{"compound": "rhombohedral B₂CrNiO₆", "space_group": "R3̄, #148", "system": "element: Li", "method": "r2SCAN+U", "avg. E_bind of interstitial Li [eV per atom]": 3.85, "V_avg for Li intercalation [V]": 3.85, "volume expansion upon Li insertion [%]": 10.5, "E_hull of the Li-filled phase (that phase excluded from the hull) [meV atom⁻¹]": 6}
{"compound": "NiTi2N3", "space_group": "C2/m", "method": "DFT-r2SCAN", "computed minimum direct energy gap [eV]": 0.26}